First-principles data

Q: What does r²SCAN+U give for LaTi6O12 (Cm)?
A: The mean Bader charge (La) is 2.26 e, the mean Bader charge (Ti) is 2.22 e and the mean Bader charge (O) is -1.30 e.

Q: What does DFT-r2SCAN give for RhGaGe (No. 216)?
A: The mean Bader charge (Rh) is -0.88 e, the mean Bader charge (Ga) is 0.60 e and the mean Bader charge (Ge) is 0.28 e.

Task: estimate the r²SCAN+rVV10 result for Rb6BrCl2F3 (No. 12).
Answer: mean Bader charge (Rb) 0.86 e, mean Bader charge (Br) -0.81 e, mean Bader charge (Cl) -0.84 e and mean Bader charge (F) -0.89 e

Task: estimate the DFT-r2SCAN result for Y2FeCoAl4 (No. 38).
Answer: mean Bader charge (Y) 1.58 e, mean Bader charge (Fe) -2.64 e, mean Bader charge (Co) -3.22 e and mean Bader charge (Al) 0.67 e